First-principles data

mono-H-terminated Si(100)-(2×1) (one H bonded to each dimer atom), etch step (*Si)2(*SiH)SiCl + HCl(g) → (*Si)(*SiH)SiCl2 + *SiH (HCl breaking the Si-Si back bond), 1.18 nm² cell; r2SCAN+rVV10; zero-point correction to the adsorption energy before reaction: 0.04 eV